compound, space group, case, method, remark, result
CH3CH(CH3)NCCH2 adsorbed on Ni/Si-terminated NiSi(010) (axes b < a < c), -, -, optB88-vdW//rev-vdW-DF2, the same calculation in rev-vdW-DF2 missed its lab check, "adsorption energy (negative values indicate binding) -2.90 eV; formation energy E_f with respect to gaseous CH4, NH3 and H2 3.18 eV"
RuTi, "Pm-3m, #221", "vacancy-assisted In migration, replacing ruthenium, with a ruthenium-site vacancy as its partner", DFT (r2SCAN), a structure wasn't relaxed in its final electronic state, indium Bader net charge in the minimum-energy state -0.53 e; magnetic moment of In in the lowest-energy state 0 μB; ground-state relaxation volume 3.7 Å³; minimum In-Ti distance in the ground state 2.73 Å; minimum In-Ru distance in the ground state 3.03 Å
titanium(III) nitride, "Fm-3m, #225", "close-packed A-type ledge, whose riser is a square microfacet, on the (111) face (titanium termination), not reconstructed, height of one monolayer", LDA on rescaled PBEsol geometries, not checked against measurements; the unreconstructed terrace may be unstable against steps; not resolved from the numerical error, "step-step interaction coefficient A (energy per unit length A/w², terrace width w) -411 meV Å"
the gas-phase protolysis Ru(C2H5)Cp(CO)2 + HBr → Ru(C2H5)Br(CO)2 + CpH, -, -, ωB97X-D3(BJ), -, activation entropy ΔS‡ at 298 K and 1 bar for the singlet pathway from isolated reactants -152.1 J/(mol K); change in zero-point energy on going from the free reactants to the singlet transition state 4.0 kJ mol⁻¹
vacuum-separated Hf0.5Zr0.5O2 (101) slab containing 8 cation planes and constructed from the non-centrosymmetric orthorhombic structure (space group Pca2_1), -, "polarization along the c axis, alternating Hf/Zr layers, coverage of 4 H2O per 37 Å² on each surface", r2SCAN+rVV10, not checked against measurements; the bare film is only metastable; it may have no barrier to the lower form; some molecules are loosely bound and turn easily; sensitive to the arrangement of H; only metastable, "ionization potential change ΔI compared with the bare slab (bulk valence band top to vacuum level, both faces averaged) -1.13 eV"
wurtzite AlN, P63mc, "C on N's site next to Ga on Al's site, charge +1, spin 1, about C1 symmetry, nucleus: Al with 3 N at 1.85 Å and 1 C at 2.15 Å, 2.15 Å from the atom with the most spin", r2SCAN on HSE06 geometries, the isotropic part lacks core polarization, ²⁷Al isotropic hyperfine coupling constant -8.69 MHz; ²⁷Al anisotropic hyperfine constant b (A∥ = a + 2b) 6.94 MHz
gaseous MoH5, -, name: molybdenum pentahydride, binary-encounter-Bethe (BEB) theory on G0W0 levels//ωB97X-D3(BJ), not checked against measurements, "k_ion (Maxwellian electrons, kBT = 2 eV) 2.9e-16 m³/s; k_ion (Maxwellian electrons, kBT = 3 eV) 2.4e-15 m³/s; k_ion (Maxwellian electrons, kBT = 5 eV) 1.5e-14 m³/s; k_ion (Maxwellian electrons, kBT = 10 eV) 6.9e-14 m³/s"
α-Al2O3, R-3c, "Zn on Al's site next to Zn on Al's site, charge +1, spin 3/2, about C1 symmetry, nucleus: O with 3 Al at 1.89 to 1.98 Å and 1 Zn at 2.09 Å, 2.57 Å from the atom with the most spin", hybrid DFT (HSE06), the ground state is unsure, p contribution to the site's PAW-sphere spin magnetisation 0.264 electrons
2-atom molybdenum nucleus on the clean monoclinic ZrO2(-111) surface, -, "minimum-energy configuration found, non-reacted with the surface", r2SCAN+rVV10, this method missed its lab check; rests on an intact structure that is metastable against reacting with the surface, "−E_form per atom of the adsorbed cluster, relative to isolated adatoms (positive = stable) 1.40 eV; single-atom removal energy, referenced to an isolated adatom on the surface 2.80 eV"
diamond cubic elemental silicon, -, "nearest-neighbor V_Si–Bi_Si pair, charge +1, spin 1, about Cs symmetry, nucleus: Si with 3 Si at 2.34 to 2.37 Å and 1 Bi at 2.77 Å, 4.52 Å from the atom with the most spin", hybrid DFT (HSE06), "the ground state is unsure; rough, as it's sensitive to the k-mesh; the isotropic part lacks core polarization", ²⁹Si A-tensor principal component of least magnitude -1.57 MHz; middle principal silicon-29 HFC value by magnitude -2.41 MHz; silicon-29 hyperfine interaction along the principal axis of strongest coupling -6.88 MHz
reaction Ru(Me-amd)2* + O* → Ru(CH3NC(CH3)NCH2)(Me-amd)* + OH* on Ru(10-15), -, "Me-amd: N,N'-dimethylacetamidinate", rev-vdW-DF2, "the barrier may be far too high, as the path may not begin at the reactant's lowest pose", "transition-state C–H bond length for the bond being broken 1.55 Å; hydrogen-oxygen distance in the activated complex (bond being formed) 1.15 Å; abs(ν_imag) at the TS, rigid slab 1254 cm⁻¹; net QTAIM charge on the adsorbate in the transition state -1.33 e; E_ZPE(TS) − E_ZPE(IS) -0.15 eV"
amorphous In-Ga-Zn oxide (In:Ga:Zn = 10:1:1), -, "In atom (bonded to 6 O at 2.06 to 2.51 Å), defect-free, quenched sample 6", DFT (r2SCAN), "such values missed their lab check, which had only other elements; a learned potential made the glass", ¹¹⁵In quadrupolar coupling constant C_Q -342 MHz; quadrupolar asymmetry 0.72
single V adatom on the Ta(110) surface, -, -, RPBE, the same calculation in r2SCAN+rVV10 missed its lab check on barriers, hopping diffusion barrier E_hop along the lowest-barrier direction 0.328 eV
W replacing Al at the coincidence heterointerface of Al3Sc(111) and the Ta-terminated (0001) face of WC-prototype TaN, -, "area per solute 0.87 nm², supercell with 1:4 surface cells, rotation angle 0°, in-plane strains in TaN of -1.6% and -1.6%", DFT (PBEsol), "not checked against measurements; an idealized interface, with no sites tried inside the TaN", "E_seg at the most stable segregation site, relative to a substitutional site in bulk Al3Sc (negative if bound) -0.03 eV"
gas-phase dissociation Ru(CO)2(tBu-dad) → Ru(CO)2 + tBu-dad, -, "tBu-dad: 1,4-di-tert-butyl-1,4-diazabutadiene", PBE0-D3(BJ)//ωB97X-D3(BJ), not checked against measurements; a ground state's spin is unsure, D_0 2.96 eV
amorphous TiO2, -, "reaction Ti-O + HCl → Ti-Cl + H-O of one molecule with one Ti-O bond, at the bond with the lowest transition state found", r2SCAN on r2SCAN+rVV10 geometries, "barely checked against measurements; a learned potential made the glass; probably about 0.2 eV too low, to judge by coupled cluster on molecules; the search is unsure in glasses with a metal; the molecule may have easier ways to react; the attacked bond doesn't fully break", barrier to reaction from the molecule's energetically most favourable state beside the bond 0.02 eV
cubic Sc2O3, Ia-3, "Ir on Sc's site, on the 8a site with 6 O neighbours at a mean 2.12 Å", hybrid DFT (HSE06), -, "closest iridium–oxygen distance, charge state -4 2.02 Å; Ir displacement from the ideal lattice site, charge state -4 1.26 Å"
rutile tin(IV) oxide, "P42/mnm, #136", "Sc_Sn, lowest-energy configuration for each charge state", HSEsol, not checked against measurements, relaxation volume in charge state 0 2.9 Å³
Si-N bond scission by aqueous HF in Si(NH2)(OH)2-N(SiH3)2 (a model cluster for Si3N4), -, "1 M etchant, 3 more waters treated explicitly, associative channel", r2SCAN-D4/SMD//B3LYP-D4, "this method missed its lab check; in ωB97M-V/SMD it lies below a neighboring minimum, so is no barrier from that side", ΔG(separated reactants → H-transfer TS3) at 25 °C 23.1 kJ mol⁻¹
"GaN (10-10) slab with every top Ga bonded to one OH and every top N to one H, plus 4.1 adsorbed HF per nm²", -, 0.99 nm^2 surface supercell, r2SCAN+rVV10, "a rebuilt layer, which a real surface needn't reach", highest occupied state of the slab's upper half relative to the vacuum level -6.18 eV; LUMO energy of the top half of the slab with respect to the vacuum level -3.28 eV
amorphous Ga-Zn oxide (Ga:Zn = 1:2), -, "O atom (bonded to 2 Ga and 2 Zn; 3.36 Å from the defect) at an O vacancy (charge 0; the missing O was bonded to 2 Ga and 1 Zn; nearest metals Zn at 1.5 Å, Ga at 1.9 Å, Ga at 2.4 Å, Zn at 3.2 Å and Zn at 3.4 Å)", DFT (r2SCAN), "such values missed their lab check; a learned potential made the glass; the sign means little, as η is near 1", ¹⁷O quadrupolar coupling constant C_Q 2.21 MHz; quadrupolar asymmetry 0.96
outward diffusion of S at the Si-terminated ZrSi2(021) surface, -, "axes c < a < b, 1.6 S atoms/nm², from its most stable site up to 2.58 Å deep to that on the surface", r2SCAN+rVV10 + harmonic transition-state theory on rescaled rev-vdW-DF2 geometries and vibrations, "not checked against measurements; metastable, as a structure with a displaced host atom lies over 1 eV lower", log10 k (k in s⁻¹) at 200 °C 9.4; log10 k (k in s⁻¹) at 300 °C 10.0; log10 k (k in s⁻¹) at 400 °C 10.5
"lone Ir adatom on pristine Ge(100) (asymmetric dimers, p(2×2) periodicity)", -, with any surface reaction taken into account, HSE06+D3(BJ)//r2SCAN+rVV10, "the same calculation in r2SCAN+rVV10 missed its lab check; may include a change of the surface itself; an atom lies within the surface; it reacts with the surface, and a lower structure may well be missing", binding energy relative to the free atom (positive = bound) 6.33 eV
MoC, P-6m2, "Hf migration by the vacancy mechanism, on Mo's site, paired with a vacancy of Mo", DFT (r2SCAN), -, net Bader charge of the Hf atom in the transition state 1.93 e; m_Hf at the TS 0 μB; relaxation volume at the saddle point 4.8 Å³; shortest Hf–C separation in the transition-state geometry 2.22 Å; shortest Hf–Mo separation in the transition-state geometry 2.83 Å